formula; space group; functional; remark; result
Ni2PtFe2Mn; #99; r²SCAN; doubtful: it includes the strain energy of another functional's geometry; ΔE_f -0.19 eV per atom
Ni5Fe; #65; GGA-PBEsol; -; total magnetic moment per atom 0.96 μB/atom